Calculated properties

Formula & Case & Functional & Remark & d(Ni–C) for the 2nd–3rd closest C neighboring Ni or its starting site [Å] & Ni–C stretching force constant for the 2nd to 3rd nearest C atoms among the neighbors of Ni and of its initial site [eV/Å²] & d(Ni–Si) for the 4th closest Si atom among the neighbours of Ni and of its initial site [Å] & Stretching constant k(Ni–Si) for the 4th nearest Si among atoms neighboring Ni or its starting site [eV/Å²] \\
\hline
4H-SiC & nickel-on-carbon substitution (Ni$_{\mathrm{C}}$), 4H polytype, quasi-cubic (k) C site, charge +2, Ni relaxed off the site, like an interstitial beside a vacancy & HSE06 hybrid DFT & from a small supercell, whose images affect the defect strongly & 2.14 & 3.8 & 3.33 & -1.7 \\